Calculated properties

GaZn3Au4Ca2 (P-4m2), [110] axis strained uniaxially by -1.5%
functional: MS-B86bl
remark: doubtful
electronic density of states near the Fermi level (within about 0.2 eV): 0.404 states/eV per atom

Zn6AgBa (P4/mmm)
functional: SOGGA11
electronic density of states near the Fermi level (within about 0.2 eV): 0.512 states/eV per atom